Relaxed structures from a DFT study of In on Cd's site at the Te core of the 30° Shockley partial in CdTe (F-43m)

They can include metastable forms and reference structures, such as a clean host or a free molecule. Learned potentials proposed many of the starting structures, and made any amorphous part.

The defect in the dipole's cell (Cd287InTe288, charge +1), relaxed in r2SCAN:
576
Lattice="24.8616 -22.7179 1.0841 23.4425 22.7179 -1.3517 0 0 18.5481" pbc="T T T"
Cd 33.179 11.866 -0.664
Te 30.518 10.887 -0.552
Cd 17.079 11.75 -0.553
Te 17.116 14.614 -0.551
Te 19.809 7.052 -0.49
Te 27.885 7.087 -0.456
Cd 30.54 8.06 -0.53
Te 22.475 10.842 -0.489
Cd 25.151 11.796 -0.489
Te 25.17 14.639 -0.464
Cd 19.808 15.55 -0.473
Cd 27.846 15.602 -0.503
Cd 27.955 4.255 -0.36
Cd 22.485 7.996 -0.449
Te 19.873 18.403 -0.391
Te 27.891 18.444 -0.419
Cd 22.566 19.368 -0.371
Te 30.875 -0.51 -0.132
Cd 17.42 0.378 -0.09
Cd 25.516 0.467 -0.139
Cd 33.484 0.516 -0.132
Te 20.36 -4.254 0.128
Cd 23.02 -3.312 0.058
Cd 31.102 -3.35 0.107
Te 36.618 -4.212 0.203
Te 17.77 -8.039 0.349
Cd 36.597 -7.098 0.322
Cd 15.062 -3.263 0.346
Cd 12.419 -7.086 0.612
Cd 39.327 -3.385 0.607
Te 9.738 -8.033 0.737
Te 12.407 -4.281 0.709
Cd 7.134 -3.339 0.843
Te 39.591 -0.506 0.91
Te 47.586 -0.503 0.857
Cd 44.938 0.467 0.917
Te 7.243 -0.459 0.977
Cd 4.567 0.522 1.067
Te 4.858 3.337 1.318
Cd 39.95 4.378 1.323
Cd 7.569 4.243 1.358
Te 7.657 7.089 1.426
Te 39.927 7.179 1.407
Cd 37.231 0.759 1.567
Te 13.129 3.16 1.64
Te 37.249 3.514 1.637
Cd 10.373 7.977 1.559
Cd 34.536 8.131 1.628
Te 34.532 10.942 1.645
Cd 13.067 11.783 1.641
Te 15.76 7.035 1.736
Cd 15.787 4.174 1.792
Te 31.899 7.117 1.785
Cd 18.443 7.975 1.82
Te 18.439 10.832 1.772
Te 26.501 10.863 1.828
Cd 21.122 11.772 1.827
Cd 29.17 11.827 1.773
Te 21.151 14.622 1.845
Te 29.178 14.661 1.808
Te 21.262 3.297 1.936
Cd 31.934 4.295 1.868
Te 23.856 7.075 1.875
Cd 26.524 8.026 1.86
Cd 23.833 15.576 1.859
Te 23.891 18.421 1.94
Cd 26.572 19.395 1.913
Te 29.309 3.292 1.966
Cd 23.929 4.236 1.969
Cd 13.656 0.297 2.051
Te 18.846 -0.487 2.23
Te 26.873 -0.492 2.189
Te 34.868 -0.503 2.199
Cd 21.491 0.468 2.165
Cd 29.52 0.467 2.172
Cd 24.392 -18.442 2.442
Te 24.383 -4.256 2.382
Te 32.495 -4.269 2.44
Cd 27.052 -3.325 2.372
Te 21.711 -19.423 2.513
Te 24.468 -15.609 2.527
Cd 27.15 -14.651 2.501
Te 27.175 -11.812 2.522
Cd 29.863 -10.886 2.538
Te 21.785 -8.029 2.543
Te 29.852 -8.039 2.493
Cd 24.456 -7.09 2.483
Cd 32.539 -7.131 2.549
Cd 35.184 -3.372 2.485
Cd 19.013 -3.31 2.451
Cd 19.173 -14.618 2.622
Te 35.243 -11.876 2.619
Cd 21.823 -10.856 2.567
Te 16.375 -4.29 2.634
Te 19.147 -11.801 2.667
Te 37.942 -8.06 2.654
Cd 16.424 -7.103 2.675
Cd 13.773 -10.853 2.848
Cd 40.639 -7.161 2.849
Te 13.754 -8.041 2.915
Te 40.695 -4.292 2.923
Cd 43.408 -3.371 3.014
Cd 8.407 -7.083 3.064
Cd 11.123 -3.288 3.058
Te 8.437 -4.256 3.156
Te 43.592 -0.521 3.225
Cd 40.98 0.514 3.235
Te 11.207 -0.483 3.339
Cd 8.624 0.556 3.312
Te 3.284 -0.477 3.389
Cd 0.626 0.477 3.445
Te 41.182 3.317 3.625
Te 8.959 3.359 3.661
Cd 38.588 8.119 3.739
Cd 11.738 4.193 3.88
Te 11.704 7.051 3.899
Te 35.901 7.215 3.937
Cd 35.854 4.42 3.969
Te 14.407 10.831 3.974
Cd 33.178 11.871 3.972
Te 17.215 3.282 4.149
Cd 14.404 7.96 4.052
Cd 30.54 8.059 4.106
Te 22.476 10.849 4.149
Te 30.518 10.886 4.085
Cd 17.092 11.764 4.088
Cd 25.152 11.799 4.149
Te 17.122 14.625 4.087
Cd 27.845 15.606 4.133
Te 33.285 3.321 4.194
Cd 19.886 4.225 4.246
Te 19.815 7.07 4.153
Te 27.885 7.086 4.18
Cd 22.493 8.005 4.191
Te 25.169 14.64 4.174
Cd 19.814 15.555 4.166
Te 19.877 18.407 4.247
Te 27.891 18.443 4.217
Te 25.302 3.296 4.298
Cd 27.954 4.254 4.276
Cd 22.571 19.371 4.268
Te 14.919 -0.507 4.541
Te 22.862 -0.481 4.492
Te 30.875 -0.508 4.506
Cd 25.514 0.467 4.492
Cd 33.484 0.517 4.506
Cd 17.546 0.475 4.573
Cd 28.396 -18.437 4.741
Te 28.423 -4.264 4.701
Cd 23.026 -3.31 4.695
Cd 31.1 -3.348 4.742
Te 25.709 -19.407 4.751
Cd 20.424 -18.435 4.84
Te 28.49 -15.599 4.81
Cd 31.192 -14.68 4.839
Cd 25.831 -10.87 4.84
Te 25.808 -8.033 4.805
Cd 28.486 -7.107 4.804
Te 20.37 -4.26 4.767
Te 36.619 -4.214 4.839
Te 20.469 -15.608 4.932
Cd 23.148 -14.647 4.851
Te 23.153 -11.815 4.883
Te 31.215 -11.829 4.855
Cd 33.914 -10.922 4.94
Te 33.915 -8.053 4.875
Cd 20.435 -7.085 4.864
Cd 17.804 -10.861 4.995
Te 17.772 -8.045 4.988
Cd 36.597 -7.1 4.957
Cd 15.034 -3.295 4.951
Te 15.122 -11.788 5.155
Cd 39.327 -3.387 5.244
Cd 12.421 -7.096 5.254
Te 9.736 -8.029 5.373
Te 12.399 -4.288 5.36
Cd 7.127 -3.294 5.488
Te 39.593 -0.507 5.548
Te 47.592 -0.501 5.489
Te 7.245 -0.455 5.585
Cd 44.943 0.467 5.551
Cd 4.608 0.511 5.723
Cd 12.502 0.305 5.854
Te 4.882 3.337 5.958
Cd 7.605 4.259 5.997
Cd 39.951 4.378 5.96
Te 39.928 7.18 6.045
Te 7.661 7.107 6.082
Cd 37.234 0.759 6.204
Te 13.04 3.168 6.192
Cd 10.383 7.966 6.24
Te 37.25 3.514 6.274
Cd 34.534 8.133 6.264
Te 34.531 10.944 6.281
Cd 13.065 11.794 6.28
Cd 15.754 4.079 6.445
Te 15.74 6.972 6.376
Te 31.898 7.117 6.423
Te 18.433 10.814 6.41
Cd 29.17 11.826 6.409
Te 29.175 14.657 6.443
Cd 31.933 4.296 6.505
Te 23.862 7.079 6.513
Cd 18.411 7.951 6.462
Cd 26.529 8.027 6.498
Te 26.502 10.863 6.465
Cd 21.114 11.763 6.466
Te 21.149 14.615 6.483
Cd 23.83 15.574 6.496
Cd 26.575 19.396 6.545
Te 21.274 3.299 6.579
Te 29.308 3.293 6.602
Cd 23.938 4.24 6.608
Te 23.893 18.419 6.579
Te 26.869 -0.491 6.824
Te 34.87 -0.502 6.836
Cd 21.525 0.47 6.807
Cd 29.517 0.467 6.809
Te 18.887 -0.481 6.886
Te 24.383 -4.255 7.021
Cd 27.052 -3.324 7.01
Te 21.712 -19.423 7.148
Cd 24.393 -18.443 7.076
Cd 27.155 -14.653 7.131
Te 29.853 -8.039 7.126
Cd 24.455 -7.089 7.121
Te 32.495 -4.266 7.074
Cd 35.184 -3.372 7.121
Cd 18.998 -3.31 7.071
Te 24.471 -15.609 7.16
Te 27.177 -11.813 7.156
Cd 21.824 -10.855 7.206
Cd 29.864 -10.887 7.168
Te 21.784 -8.028 7.183
Cd 32.539 -7.127 7.179
Cd 19.174 -14.618 7.261
Te 35.248 -11.88 7.27
Te 19.148 -11.801 7.306
Te 37.943 -8.052 7.293
Cd 16.424 -7.086 7.305
Te 16.362 -4.279 7.265
Cd 13.773 -10.851 7.486
Cd 40.641 -7.156 7.487
Te 13.758 -8.04 7.557
Te 40.696 -4.288 7.561
Cd 8.402 -7.083 7.701
Cd 43.41 -3.367 7.651
Cd 11.085 -3.221 7.673
Te 8.425 -4.263 7.791
Te 43.597 -0.518 7.862
Cd 8.642 0.427 7.908
Cd 40.984 0.513 7.872
Te 3.274 -0.477 8.027
Cd 0.622 0.481 8.083
Te 11.227 -0.49 8.172
Te 8.931 3.28 8.303
Te 41.183 3.317 8.262
Cd 38.588 8.12 8.376
Cd 11.704 4.04 8.526
Te 11.711 6.95 8.549
Cd 35.853 4.42 8.605
Te 35.901 7.216 8.572
Te 14.401 10.818 8.605
Cd 33.177 11.872 8.609
Cd 14.382 7.945 8.672
Cd 30.541 8.06 8.745
Te 30.518 10.887 8.723
Cd 17.086 11.758 8.721
Te 17.12 14.621 8.723
Te 17.202 3.229 8.791
Te 33.284 3.321 8.831
Te 19.813 7.057 8.784
Te 27.886 7.088 8.819
Cd 22.488 7.999 8.825
Te 22.476 10.845 8.785
Cd 25.152 11.798 8.784
Te 25.17 14.639 8.81
Cd 19.812 15.554 8.801
Cd 27.845 15.607 8.766
Te 25.306 3.297 8.938
Cd 19.857 4.207 8.873
Cd 27.957 4.256 8.915
Te 19.877 18.407 8.884
Te 27.894 18.444 8.853
Cd 22.571 19.372 8.902
Te 14.861 -0.558 8.968
Te 22.87 -0.48 9.143
Te 30.874 -0.51 9.141
Cd 25.521 0.468 9.135
Cd 33.484 0.516 9.142
Cd 17.449 0.375 9.208
Te 28.425 -4.266 9.338
Cd 23.019 -3.311 9.332
Te 25.709 -19.404 9.387
Cd 28.4 -18.437 9.358
Te 28.485 -15.596 9.447
Te 25.81 -8.034 9.44
Cd 28.49 -7.11 9.441
Te 20.36 -4.253 9.399
Cd 31.102 -3.35 9.38
Cd 20.426 -18.436 9.476
Cd 31.179 -14.66 9.475
Cd 23.153 -14.649 9.486
Te 23.157 -11.817 9.519
Te 31.212 -11.812 9.493
Cd 25.835 -10.871 9.476
Te 33.913 -8.036 9.511
Cd 20.432 -7.077 9.502
Te 36.619 -4.209 9.477
Te 20.473 -15.609 9.569
Cd 17.803 -10.855 9.631
Cd 33.909 -10.899 9.569
Te 17.769 -8.038 9.621
Cd 36.599 -7.094 9.596
Cd 15.052 -3.249 9.621
Te 15.123 -11.787 9.792
Cd 12.418 -7.081 9.89
Cd 39.328 -3.383 9.881
Te 9.737 -8.029 10.009
Te 12.404 -4.282 9.968
Cd 7.129 -3.287 10.121
Te 47.595 -0.501 10.131
Te 39.591 -0.505 10.183
Cd 44.946 0.467 10.191
Te 7.23 -0.449 10.255
Cd 4.595 0.512 10.354
Te 4.868 3.34 10.593
Cd 7.584 4.268 10.587
Cd 39.951 4.378 10.596
Te 7.654 7.113 10.709
Te 39.928 7.179 10.681
Cd 37.231 0.76 10.842
Cd 10.371 7.988 10.821
Te 13.119 3.173 10.892
Te 37.25 3.515 10.911
Cd 34.536 8.131 10.901
Te 34.532 10.942 10.917
Cd 13.07 11.789 10.913
Te 15.763 7.036 11.007
Te 18.442 10.834 11.047
Cd 29.172 11.83 11.046
Cd 15.779 4.172 11.053
Cd 31.934 4.296 11.143
Te 31.899 7.117 11.06
Cd 18.444 7.976 11.094
Cd 26.526 8.029 11.135
Te 26.503 10.866 11.102
Cd 21.124 11.774 11.101
Te 21.153 14.624 11.12
Te 29.18 14.664 11.078
Cd 23.835 15.579 11.131
Te 21.266 3.3 11.209
Te 29.31 3.293 11.24
Cd 23.932 4.239 11.243
Te 23.858 7.079 11.15
Te 23.894 18.423 11.216
Cd 26.575 19.397 11.175
Cd 13.61 0.306 11.272
Cd 21.512 0.472 11.446
Cd 29.521 0.467 11.446
Te 18.873 -0.489 11.521
Te 26.874 -0.492 11.464
Te 34.868 -0.502 11.473
Cd 27.053 -3.326 11.645
Cd 24.394 -18.443 11.71
Te 24.384 -4.256 11.655
Te 32.495 -4.268 11.714
Cd 19.016 -3.312 11.725
Te 21.712 -19.422 11.786
Te 24.472 -15.609 11.8
Cd 27.156 -14.652 11.769
Te 27.177 -11.813 11.795
Cd 21.824 -10.856 11.84
Cd 29.865 -10.886 11.813
Te 21.786 -8.029 11.815
Te 29.852 -8.038 11.768
Cd 24.457 -7.09 11.756
Cd 32.539 -7.13 11.824
Cd 35.184 -3.371 11.759
Cd 19.174 -14.618 11.894
Te 35.245 -11.866 11.894
Te 19.148 -11.801 11.94
Te 37.944 -8.055 11.929
Cd 16.426 -7.102 11.948
Te 16.377 -4.291 11.903
Cd 13.773 -10.853 12.124
Cd 40.641 -7.157 12.123
Te 13.756 -8.04 12.191
Te 40.695 -4.289 12.198
Cd 8.407 -7.076 12.333
Cd 43.409 -3.369 12.288
Cd 11.131 -3.289 12.31
Te 8.441 -4.248 12.426
Te 43.593 -0.519 12.497
Cd 40.981 0.514 12.508
Cd 8.616 0.565 12.506
Te 11.198 -0.479 12.629
Te 3.283 -0.475 12.676
Cd 0.625 0.479 12.726
Te 41.182 3.317 12.899
Te 8.952 3.36 12.918
Cd 38.589 8.118 13.013
Cd 11.727 4.198 13.124
Cd 35.854 4.42 13.243
Te 11.703 7.053 13.165
Te 35.902 7.215 13.21
Te 14.406 10.831 13.247
Cd 33.18 11.869 13.244
Cd 14.404 7.96 13.318
Te 17.213 3.281 13.414
Te 19.815 7.07 13.427
Cd 30.541 8.061 13.381
Te 22.478 10.851 13.424
Te 30.52 10.889 13.359
Cd 17.091 11.764 13.361
Cd 25.155 11.803 13.422
Te 17.121 14.625 13.361
Te 25.174 14.645 13.447
Cd 19.813 15.555 13.439
Cd 27.85 15.61 13.402
Te 33.285 3.321 13.469
Cd 19.886 4.224 13.516
Te 27.886 7.088 13.454
Cd 22.493 8.007 13.465
Te 19.876 18.407 13.521
Te 27.898 18.453 13.488
Cd 22.568 19.37 13.54
Te 25.303 3.297 13.573
Cd 27.955 4.256 13.55
Te 14.918 -0.514 13.778
Te 22.869 -0.481 13.777
Te 30.875 -0.508 13.78
Cd 17.541 0.475 13.842
Cd 25.52 0.468 13.77
Cd 33.485 0.517 13.78
Te 25.704 -19.406 14.025
Cd 28.388 -18.431 13.987
Te 20.374 -4.263 14.042
Te 28.423 -4.264 13.975
Cd 23.029 -3.311 13.97
Cd 31.1 -3.347 14.017
Cd 20.425 -18.435 14.112
Te 28.488 -15.595 14.087
Cd 31.189 -14.674 14.118
Cd 23.149 -14.648 14.121
Te 31.214 -11.824 14.136
Cd 25.831 -10.87 14.112
Te 25.808 -8.032 14.078
Cd 20.438 -7.088 14.138
Cd 28.487 -7.107 14.078
Te 36.618 -4.214 14.113
Te 20.469 -15.608 14.205
Te 23.153 -11.815 14.156
Cd 33.915 -10.922 14.215
Te 33.915 -8.053 14.151
Cd 36.596 -7.1 14.232
Cd 15.048 -3.295 14.222
Cd 17.805 -10.863 14.268
Te 17.775 -8.046 14.261
Te 15.124 -11.788 14.429
Cd 12.425 -7.093 14.528
Cd 39.327 -3.386 14.517
Te 9.741 -8.029 14.64
Te 12.405 -4.279 14.627
Cd 7.141 -3.319 14.761
Te 39.592 -0.507 14.82
Te 47.585 -0.502 14.766
Cd 44.936 0.468 14.826
Te 7.256 -0.432 14.883
Cd 4.574 0.524 15.009
Cd 12.531 0.348 15.081
Te 4.857 3.342 15.229
Cd 7.567 4.255 15.213
Cd 39.951 4.378 15.234
Te 39.928 7.179 15.318
Te 7.66 7.092 15.363
Cd 37.233 0.759 15.478
Te 13.038 3.183 15.452
Te 37.25 3.514 15.548
Cd 10.384 7.956 15.507
Cd 34.536 8.132 15.538
Te 15.735 6.972 15.648
Te 34.532 10.944 15.554
Cd 13.063 11.788 15.554
Cd 15.768 4.082 15.712
Te 31.899 7.118 15.696
Cd 18.409 7.949 15.735
Te 18.43 10.811 15.685
Te 26.503 10.865 15.739
Cd 21.112 11.761 15.74
Cd 29.171 11.827 15.683
Te 29.176 14.662 15.716
Cd 31.933 4.296 15.779
Te 23.861 7.078 15.787
Cd 26.528 8.028 15.772
Te 21.147 14.613 15.757
Cd 23.829 15.57 15.77
Cd 26.57 19.381 15.817
Te 21.271 3.298 15.852
Te 29.308 3.293 15.877
Cd 23.936 4.239 15.882
Te 23.888 18.416 15.852
Te 26.871 -0.491 16.102
Te 34.87 -0.503 16.11
Cd 21.518 0.469 16.084
Cd 29.519 0.468 16.084
Te 18.876 -0.486 16.157
Cd 24.389 -18.442 16.348
Te 24.385 -4.256 16.296
Te 32.495 -4.267 16.349
Cd 19.004 -3.314 16.346
Cd 27.054 -3.324 16.285
Te 21.709 -19.423 16.423
Te 24.466 -15.608 16.435
Cd 27.147 -14.649 16.403
Te 27.174 -11.811 16.431
Cd 29.861 -10.884 16.446
Te 29.852 -8.037 16.402
Cd 24.457 -7.09 16.395
Cd 35.184 -3.372 16.396
Cd 19.174 -14.619 16.534
Te 35.245 -11.89 16.546
Cd 21.824 -10.856 16.48
Te 21.786 -8.029 16.458
Cd 32.538 -7.128 16.455
Te 16.366 -4.282 16.537
Te 19.148 -11.802 16.58
Te 37.941 -8.057 16.567
Cd 16.429 -7.091 16.578
Cd 13.774 -10.852 16.759
Te 13.76 -8.04 16.829
Cd 40.639 -7.159 16.761
Te 40.694 -4.291 16.835
Cd 43.407 -3.369 16.925
Cd 8.41 -7.108 16.972
Cd 11.105 -3.272 16.955
Te 8.439 -4.272 17.062
Te 43.592 -0.52 17.136
Cd 40.98 0.513 17.146
In 8.649 0.422 17.214
Te 3.262 -0.487 17.303
Te 11.242 -0.485 17.436
Cd 0.606 0.482 17.359
Te 41.181 3.316 17.537
Te 8.918 3.263 17.555
Cd 38.589 8.119 17.65
Cd 11.76 4.023 17.821
Te 11.697 6.926 17.825
Te 35.901 7.216 17.846
Cd 35.854 4.421 17.879
Cd 14.375 7.931 17.947
Te 14.394 10.805 17.88
Te 17.194 3.23 18.066
Te 33.285 3.321 18.104
Cd 19.856 4.202 18.148
Te 14.818 -0.57 18.244
Te 25.303 3.296 18.211
Te 22.865 -0.482 18.417
Cd 28.385 -18.425 18.636
Te 28.425 -4.266 18.613
Te 25.703 -19.405 18.662
Te 28.478 -15.591 18.722
Te 25.81 -8.034 18.716
Cd 28.488 -7.109 18.716
Cd 20.424 -18.436 18.751
Te 20.47 -15.609 18.844
Cd 31.173 -14.665 18.752
Cd 23.149 -14.649 18.761
Te 23.155 -11.817 18.794
Te 31.211 -11.818 18.768
Cd 25.832 -10.871 18.751
Cd 33.908 -10.905 18.844
Te 33.912 -8.042 18.785
Cd 20.433 -7.079 18.777
Cd 17.804 -10.856 18.905
Te 15.123 -11.787 19.065
